DFT results

Crystal & Space group & Functional & Elastic constant C44 [GPa] & Poisson's ratio (Hill average) & Vickers hardness (empirical estimate) [GPa] & Longitudinal speed of sound in a polycrystal [km/s] & Transverse speed of sound in a polycrystal [km/s] & Elastic Debye temperature [K] \\
\hline
Al$_{3}$GaAsSb$_{3}$ & P3m1 & MACE-MPA-0 (machine-learned potential) & 23.16 & 0.293 & 3.873 & 4.509 & 2.440 & 265.5 \\